Computed values

Crystal & Space group & Case & Functional & Remark & Result & observed \\
\hline
CdTe$_{2}$Zn & R3m & copper on the zinc site, biaxial ε$_{∥}$ = -3% in (0001) ({111} in cubic indices), 1/7 substitution & PBEsol & - & lattice constant a 4.289 Å; lattice constant c 22.37 Å; mean distance from the doped site to its 4 nearest neighbours 2.540 Å; change in volume per atom -0.145 % & - \\
Sc3GaAl2N6 & P-3m1 & - & r²SCAN & - & lattice constant a 3.067 Å; lattice constant c 14.81 Å & - \\
B$_{2}$Cr$_{5}$P & Fmmm & molybdenum on the chromium site (9-fold site), on 1 of 20 sublattice sites & r²SCAN & - & lattice constant a 7.806 Å; lattice constant b 7.827 Å; lattice constant c 10.33 Å; mean distance from the doped site to its 9 nearest neighbours 2.448 Å; change in volume per atom 1.526 % & - \\
Cu3Au-type Ir$_{3}$Ta & - & palladium on the iridium site, on 1 of 24 sublattice sites & r²SCAN & - & lattice constant a 3.899 Å; mean distance from the doped site to its 12 nearest neighbours 2.769 Å; change in volume per atom 0.090 % & - \\
As$_{2}$Ga$_{3}$In$_{2}$P$_{3}$ & Cm & cadmium on the gallium site (site 2 of 3), on 1 of 9 sublattice sites & r²SCAN & - & lattice constant a 7.025 Å; lattice constant b 4.059 Å; lattice constant c 16.77 Å; mean distance from the doped site to its 4 nearest neighbours 2.571 Å; change in volume per atom 1.072 % & - \\
NiO$_{6}$Pb$_{2}$Pt & R3 & - & r²SCAN & not the ground state & lattice constant a 5.567 Å; lattice constant c 13.91 Å & - \\
Br$_{5}$Cs$_{2}$IZr & I4mm & barium on the cesium site, on 1 of 8 sublattice sites & r²SCAN & - & lattice constant a 7.800 Å; lattice constant c 11.35 Å; change in volume per atom -0.909 % & - \\
CaO$_{4}$U & R-3m & - & r²SCAN & - & lattice constant a 3.874 Å; lattice constant c 17.62 Å; density 7.443 g/cm³; mean distance to the nearest neighbour 2.151 Å; mean distance from Ca to its 8 nearest neighbours 2.432 Å & a = 3.88, c = 17.5 Å, density = 7.45 g/cm³ \\
LaO2 & C2/m & Se substituting for O (5-fold site), 1 in 36 & HSE06 & - & lattice constant a 6.870 Å; lattice constant b 4.103 Å; lattice constant c 6.758 Å; mean distance from the doped site to its nearest neighbour 1.795 Å; change in volume per atom 2.206 % & - \\
AlCuNb & I4mm & - & r²SCAN & - & lattice constant a 2.885 Å; lattice constant c 10.59 Å & - \\
AsC$_{2}$Ti$_{3}$ & P6$_{3}$/mmc & boron on the carbon site, on 1 of 16 sublattice sites & r²SCAN & - & lattice constant a 3.163 Å; lattice constant c 16.96 Å; mean distance from the doped site to its 6 nearest neighbours 2.210 Å; change in volume per atom 0.499 % & - \\
andalusite (Al$_{2}$O$_{5}$Si) & - & copper on the silicon site, on 1 of 4 sublattice sites & HSE06 & - & lattice constant a 7.804 Å; lattice constant b 7.991 Å; lattice constant c 5.594 Å; mean distance from the doped site to its 4 nearest neighbours 1.803 Å; change in volume per atom 2.049 % & - \\
CaCd$_{2}$Cu$_{9}$ & - & (100) surface slab, ~8 Å thick & PBEsol & - & lattice constant a 4.996 Å; lattice constant b 8.252 Å; mean distance to the nearest neighbour 2.515 Å; height between the outermost atoms 6.979 Å & - \\
MnPt7 & I4/mmm & - & r²SCAN & - & lattice constant a 5.553 Å; lattice constant c 7.871 Å & - \\
CsAcS2 & R-3m & - & r²SCAN & - & lattice constant a 4.480 Å; lattice constant c 24.36 Å & - \\
NbO$_{8}$Sc$_{2}$Ta & C2 & - & HSE06 & - & lattice constant a 6.768 Å; lattice constant b 10.59 Å; lattice constant c 4.923 Å & - \\
AlBiS$_{2}$ & R-3m & - & r²SCAN & - & lattice constant a 3.520 Å; lattice constant c 24.57 Å; density 5.670 g/cm³; mean distance to the nearest neighbour 2.508 Å; shortest distance between two atoms 2.411 Å & - \\
As$_{2}$BaFeMn & I-4m2 & - & r²SCAN & - & lattice constant a 4.162 Å; lattice constant c 12.88 Å & - \\
TaSn3S6Se2 & Pm & - & r2SCAN+D3(BJ) & - & lattice constant a 5.994 Å; lattice constant b 3.616 Å; lattice constant c 13.01 Å; density 5.228 g/cm³; mean distance to the nearest neighbour 2.538 Å; β of the conventional cell 90.71 ° & - \\
In4Al3PAs6 & R3m & - & r²SCAN & - & lattice constant a 4.162 Å; lattice constant c 71.62 Å & - \\
infinite-layer SrCuO2 & P4/mmm & Li substituting for Cu, 1 in 8 & r²SCAN & - & lattice constant a 3.908 Å; lattice constant c 3.442 Å; mean distance from the doped site to its 4 nearest neighbours 2.052 Å; change in volume per atom -0.095 % & - \\
InPt$_{2}$Sc & - & (110) surface slab, ~7 Å thick & PBEsol & - & lattice constant a 4.858 Å; lattice constant b 5.865 Å; mean distance to the nearest neighbour 2.751 Å; height between the outermost atoms 5.274 Å & - \\
NbIr & P4/mmm & Ta substituting for Ir, 1 in 16 & r²SCAN & - & lattice constant a 2.879 Å; lattice constant c 3.872 Å; mean distance from the doped site to its 12 nearest neighbours 2.912 Å; change in volume per atom 1.338 % & - \\
Cu$_{7}$GaSi$_{2}$ & I4/mmm & lead on the gallium site, on 1 of 5 sublattice sites & r²SCAN & - & lattice constant a 4.019 Å; lattice constant c 16.56 Å; mean distance from the doped site to its 12 nearest neighbours 2.859 Å; change in volume per atom 1.853 % & - \\
Cu$_{2}$Mg$_{4}$Ni & R-3m & - & r²SCAN & - & lattice constant a 4.357 Å; lattice constant c 21.17 Å & - \\
ILaPt & - & tellurium on the iodine site in a sheet, on 1 of 8 sublattice sites & r²SCAN & - & lattice constant a 4.483 Å; height between the outermost atoms 8.057 Å; mean distance from the doped site to its 3 nearest neighbours 3.161 Å; change in area per atom 2.830 % & - \\
PPd$_{6}$Sn$_{2}$ & P31m & - & r²SCAN & - & lattice constant a 6.976 Å; lattice constant c 3.433 Å & - \\
Cu$_{2}$LiSe$_{4}$Ta & P-42m & hafnium on the tantalum site, on 1 of 4 sublattice sites & r²SCAN & - & lattice constant a 5.673 Å; lattice constant c 6.280 Å; mean distance from the doped site to its 4 nearest neighbours 2.499 Å; change in volume per atom 0.878 % & - \\
AsIn$_{8}$P$_{7}$ & Pmmm & - & r²SCAN & - & lattice constant a 3.893 Å; lattice constant b 7.772 Å; lattice constant c 11.11 Å & - \\
C$_{2}$Hf$_{2}$NTa & P3m1 & - & r²SCAN & - & lattice constant a 3.222 Å; lattice constant c 7.862 Å; density 13.53 g/cm³; mean distance to the nearest neighbour 2.243 Å; shortest distance between two atoms 2.197 Å & - \\
Ag$_{2}$RaSe$_{4}$Sn & I222 & - & HSE06 & - & lattice constant a 7.107 Å; lattice constant b 7.779 Å; lattice constant c 8.675 Å; density 6.068 g/cm³; mean distance to the nearest neighbour 2.666 Å; shortest distance between two atoms 2.536 Å & - \\
Ga$_{5}$InSb$_{6}$ & P2 & titanium on the gallium site (site 2 of 3), on 1 of 10 sublattice sites & r²SCAN & - & lattice constant a 6.195 Å; lattice constant b 6.287 Å; lattice constant c 9.787 Å; mean distance from the doped site to its 4 nearest neighbours 2.719 Å; change in volume per atom 1.057 % & - \\